| Compound | Space group | Case | Functional | Remark | Result | measured |
|---|---|---|---|---|---|---|
| CoNiSi4 | P4/mmm | (101) slab, 6.2 Å thick layer | WC | doubtful | density of states within about 0.2 eV of the Fermi level 0.228 states/eV per atom | - |
| InTaO4 (indium orthotantalate) | - | (001) surface slab, thickness ≈ 8 Å, Se substituted for the outermost O | HSE06@PBE | - | electron affinity 5.14 eV | - |
| MoP | P63/mmc | - | PET-MAD-S 1.6 (machine-learned potential) | - | energy of formation -0.69 eV/atom | - |
| ZrTi2VSi4 | Pmmm | - | DFT (PBE) | - | calculated band gap 0.00 eV | - |
| Al3NPSb | Cm | neutral P interstitial, 36-atom cell, from the pure elements | MACE-MPA-0 (machine-learned potential) | doubtful: it relaxed to a cell whose proportions differ from the given one's by over 8% | defect formation energy 1.61 eV | - |
| Zn3InAlO6 | R3m | neutral native O interstitial, 33-atom simulation cell | PBE0@PBE | - | calculated widest gap near the Fermi level 3.570 eV; calculated gap between filled and empty levels 3.570 eV | - |
| PdPtSiGe | Pmc2_1 | - | DFT (PBEsol) | - | density of states within about 0.4 eV of the Fermi level 0.273 states/eV per atom; energy of mixing from PdPtGe2 and PdPtSi2 in the Pmc21 structure 6.208 meV/atom | - |
| beta-trisilicon tetranitride | - | - | PBE0 | - | calculated widest gap near the Fermi level 6.521 eV; calculated gap between filled and empty levels 6.521 eV | Si3N4 (amorphous): band gap = 5.0 eV (approximate value) |